Calculated properties

Task: estimate the r²SCAN result for La3Fe4Sn13 in Pm-3n.
Answer: formation energy -0.21 eV per atom

Task: estimate the r2SCAN+U result for GaTiO3 in C2/m.
Answer: net magnetic moment 0.00 μB per atom

Q: What does r2SCAN+rVV10 give for Y2IrSe5 in P-1 (treated as non-magnetic)?
A: The density is 7.18 g/cm³, the cohesive energy is 5.01 eV/atom and the states at Fermi level is 0.542 per eV per atom.

Q: What does r²SCAN give for In2Ge3N4 in C2/m?
A: The formation energy is -0.10 eV per atom.